First-principles data

[PBEsol ΔSCF on HSE06 geometries] monoclinic HfO2(001) film on an amorphous SiO2 substrate, O atom (bonded to 1 H at 0.97 Å and 2 Hf at 2.00 to 2.30 Å; bonded to the added H; 0.2 Å into the monoclinic HfO2 from the interface) at interstitial H (charge +1; 0.5 Å into the amorphous SiO2 from the interface) in a stack (remark: atoms' shifts narrowly missed their lab check; one small model of the interface): core-level O 1s binding-energy shift (relative to the mean line inside the monoclinic HfO2 without the defect) = 1.99 eV, initial-state part of the O 1s shift (relative to the mean line inside the monoclinic HfO2 without the defect) = 1.11 eV, final-state (screening) part of the O 1s shift (relative to the mean line inside the monoclinic HfO2 without the defect) = 0.88 eV
[HSE06 ΔSCF on r2SCAN+rVV10 geometries] α-cristobalite SiO2(101) with 4.9 single silanols per nm², O atom (in C4H12NO3Si; bonded to H and O; donating an H bond to O) of the adsorbed product of the step O-SiH2(NEt2)* + O3 → O-SiH(NEt2)(OOOH)* (earlier: SiH2(NEt2)2 binds at O-H and loses NEt2 as HNEt2), coverage 0.61 per nm² (remark: not checked against measurements; the product may have lower forms; less sure, as electrons probably drifted into a level that the hole pulls down): core-level O 1s binding-energy shift (relative to O bonded to O in gaseous O3) = -1.81 eV
[PBEsol ΔSCF on r2SCAN geometries] Mo(110)/amorphous SiO2/Mo(110) with an excess of 1.8 O atoms nm⁻², O atom (bonded to 2 Si at 1.62 Å with an angle of 126°; 3.4 Å from the defect's centre; 4.2 Å into the amorphous SiO2 from the electrode's outer plane) at interstitial F (1.7 Å into the amorphous SiO2 from the electrode's outer plane) in a stack (remark: atoms' shifts narrowly missed their lab check; one small model of the interface; the stack has a lower, rebuilt form; the shift's zero is unsure by a few tenths of an eV): core-level O 1s binding-energy shift (relative to the mean line 3 to 5.5 Å from the metal in the amorphous SiO2 without the defect) = 0.06 eV, initial-state part of the O 1s shift (relative to the mean line 3 to 5.5 Å from the metal in the amorphous SiO2 without the defect) = -0.34 eV, final-state (screening) part of the O 1s shift (relative to the mean line 3 to 5.5 Å from the metal in the amorphous SiO2 without the defect) = 0.40 eV
[HSE06 ΔSCF on r2SCAN geometries] monoclinic hafnium oxide (No. 14), Sr_Hf–N_O, charge +3, on the O site with 3 Hf at 2.04 to 2.14 Å, atom: O with 1 N at 1.27 Å, 2 Hf at 2.24 to 2.63 Å and 1 Sr at 2.40 Å, 1.3 Å from the defect (remark: such values missed their lab check): core-level O 1s binding-energy shift (relative to the same site in the perfect crystal) = 5.03 eV, core-level O 1s binding-energy shift (relative to the mean over O's sites in the perfect crystal) = 4.77 eV
[PBEsol ΔSCF on HSE06 geometries] HfO2/SiO2 on Si0.5Ge0.5(001) strained to Si, O atom (bonded to 3 Hf at 2.08 to 2.16 Å; 4.3 Å into the amorphous HfO2 from the SiO2/HfO2 interface nearest the channel's upper face) in a stack (remark: atoms' shifts narrowly missed their lab check; one small model of the interface; the alloy is an ordered stand-in; a final state kept from drawing electrons into an empty level; includes this model's interface dipole): core-level O 1s binding-energy shift (relative to the mean line inside the amorphous SiO2 on the channel's upper face) = -1.63 eV, initial-state part of the O 1s shift (relative to the mean line inside the amorphous SiO2 on the channel's upper face) = -0.26 eV, final-state (screening) part of the O 1s shift (relative to the mean line inside the amorphous SiO2 on the channel's upper face) = -1.37 eV
[HSE06 ΔSCF on r2SCAN geometries] a-InGaZnO4, O atom (of a hydroxyl; neighbours In at 2.15 Å (which has 5 O), In at 2.20 Å (6 O); H at 0.983 Å; 0.98 Å from the defect) at an O vacancy holding two H (charge 0; as one H on metal and a hydroxyl; the missing O was bonded to 3 In; nearest metals In at 2.0 Å, In at 2.2 Å, In at 2.3 Å, Zn at 3.0 Å and In at 3.2 Å) (remark: a learned potential made the glass; includes a lasting rearrangement of the glass): core-level O 1s binding-energy shift (relative to its element's mean in the defect-free film) = 0.86 eV
[HSE06 ΔSCF on r2SCAN geometries] a-In–Ga–Zn–O with cation ratio In:Ga:Zn = 3:1:2, O atom (neighbours Zn at 1.89 Å (which has 4 O), Zn at 1.91 Å (5 O), In at 2.10 Å (6 O); 3.59 Å from the defect) at an O vacancy with one H 3.3 Å away (charge -1; as H on metal; the missing O was bonded to 3 In and 1 Zn; the metals nearest to the vacant site are In at 1.7 Å, In at 2.1 Å, In at 2.5 Å, In at 2.7 Å and Zn at 3.7 Å) (remark: not checked against measurements; a learned potential made the glass; it may ionize in a larger cell; metals trap two of the electrons, and in HSE06 such forms are almost never as stable as charge +1; without the cell's charged background, about 0.2 eV higher per unit of positive charge): core-level O 1s binding-energy shift (relative to its element's mean in the defect-free film) = -0.89 eV
[LAK ΔSCF on r2SCAN geometries] a-In–Ga–Zn–O with cation ratio In:Ga:Zn = 3:2:1, O atom (neighbours Ga at 1.88 Å (which has 4 O), In at 2.13 Å (6 O), In at 2.26 Å (6 O)), defect-free, quenched sample 5 (remark: not checked against measurements; a learned potential made the glass): core-level O 1s binding-energy shift (relative to its element's mean in the defect-free film) = -0.12 eV
[HSE06 ΔSCF on r2SCAN geometries] amorphous In-Zn oxide (In:Zn = 1:5), O atom (of a hydroxyl; neighbours Zn at 1.98 Å (which has 4 O), Zn at 2.01 Å (5 O), Zn at 2.14 Å (5 O); H at 0.968 Å; 0.97 Å from the defect) at interstitial H (charge -1; as a hydroxyl; nearest metals Zn at 2.2 Å, Zn at 2.3 Å, Zn at 2.4 Å, Zn at 2.4 Å and Zn at 2.5 Å) (remark: a learned potential made the glass; metals trap two of the electrons, and in HSE06 such forms are almost never as stable as charge +1; includes a lasting rearrangement of the glass; without the cell's charged background, about 0.2 eV higher per unit of positive charge): core-level O 1s binding-energy shift (relative to its element's mean in the defect-free film) = 0.98 eV
[HSE06 ΔSCF on r2SCAN geometries] a-In–Ga–Zn–O with cation ratio In:Ga:Zn = 5:1:6, O atom (neighbours Zn at 1.95 Å (which has 4 O), Zn at 1.97 Å (4 O), Zn at 1.97 Å (4 O), Zn at 2.13 Å (4 O); 2.77 Å from the defect) at interstitial H (charge -1; as H on metal; nearest metals Zn at 1.7 Å, Zn at 1.8 Å, Zn at 2.9 Å, Zn at 2.9 Å and In at 3.1 Å) (remark: not checked against measurements; a learned potential made the glass; usually not the lowest form at this charge; without the cell's charged background, about 0.2 eV higher per unit of positive charge): core-level O 1s binding-energy shift (relative to its element's mean in the defect-free film) = -0.03 eV
[PBEsol ΔSCF on r2SCAN+rVV10 geometries] (0001) face of hexagonal-phase La2O3 after hydroxylation, with OH at an areal density of 10.0 nm⁻², surface O atom (bonded to H and 2 La, and to Ti of the adsorbate; 0.1 Å above the adsorbate-free surface's top heavy atom) beside the adsorbed product of the step O-Ti(NMe2)3* + H2O → O-Ti(NMe2)2(OH)* + HNMe2 (earlier: Ti(NMe2)4 binds at O-H and loses NMe2 as HNMe2), coverage 0.83 per nm² (remark: its lab check passed, but had no case like this; one of several forms of this termination; the surface is metastable, as it has a lower form; the substrate's O line converged slowly; the product may have lower forms; a little less sure, as it converged slowly): core-level O 1s binding-energy shift (relative to the substrate's own line) = 2.32 eV
[HSE06 ΔSCF] amorphous HfO2/amorphous InGa3Zn2O8 heterostructure, O atom (bonded to 1 H at 1.00 Å and 3 Hf at 2.17 to 2.31 Å; bonded to the added H; 3.3 Å into the amorphous HfO2 from the interface) at an O vacancy with added 2 H (charge +4; 1.0 Å into the amorphous HfO2 from the interface) in a stack (remark: atoms' shifts narrowly missed their lab check; one small model of the interface; includes a wider rearrangement of the stack; the passivant doesn't stay bonded at the defect): core-level O 1s binding-energy shift (relative to the same atom without the defect) = 1.93 eV
[HSE06 ΔSCF on r2SCAN geometries] amorphous In-Ga-Zn oxide (In:Ga:Zn = 10:1:1), O atom (of a hydroxyl; neighbours In at 2.14 Å (which has 6 O), In at 2.20 Å (5 O), In at 2.39 Å (6 O); H at 0.974 Å; 0.97 Å from the defect) at an O vacancy holding two H (charge +2; as one H on metal and a hydroxyl; the missing O was bonded to 2 In and 1 Ga; nearest metals Ga at 1.8 Å, In at 2.0 Å, In at 2.3 Å, In at 3.2 Å and In at 3.5 Å) (remark: a learned potential made the glass; without the cell's charged background, about 0.2 eV higher per unit of positive charge): core-level O 1s binding-energy shift (relative to its element's mean in the defect-free film) = 1.81 eV
[PBEsol ΔSCF on r2SCAN+rVV10 geometries] clean GaAs(110), O atom (bonded to Ru, and to Ga of the surface; one of 2 alike) of intact adsorbed RuO4, coverage 0.74 per nm² (remark: not checked against measurements; partly dissociated, with a bond stretched by over 18%; a bond of the surface opens): core-level O 1s binding-energy shift (relative to O bonded to Ru in gaseous RuO4) = -4.85 eV
[r2SCAN ΔSCF] a-In–Ga–Zn–O with cation ratio In:Ga:Zn = 4:1:1, O atom (neighbours Ga at 1.89 Å (which has 4 O), Ga at 1.89 Å (4 O), In at 2.27 Å (5 O), In at 2.28 Å (6 O); 2.49 Å from the defect) at an O vacancy (charge +2; the missing O was bonded to 3 In and 1 Ga; nearest metals Ga at 2.3 Å, In at 2.6 Å, In at 2.6 Å, In at 2.6 Å and Zn at 2.7 Å) (remark: not checked against measurements; a learned potential made the glass; without the cell's charged background, about 0.2 eV higher per unit of positive charge): core-level O 1s binding-energy shift (relative to its element's mean in the defect-free film) = 1.06 eV
[LAK ΔSCF on r2SCAN geometries] amorphous In2O3, O atom (neighbours In at 2.06 Å (which has 5 O), In at 2.08 Å (5 O), In at 2.08 Å (5 O); 2.52 Å from the defect) at an O vacancy (charge +2; the missing O was bonded to 4 In; nearest metals In at 2.4 Å, In at 2.4 Å, In at 2.4 Å, In at 2.5 Å and In at 3.1 Å) (remark: not checked against measurements; a learned potential made the glass; without the cell's charged background, about 0.2 eV higher per unit of positive charge): core-level O 1s binding-energy shift (relative to its element's mean in the defect-free film) = 0.24 eV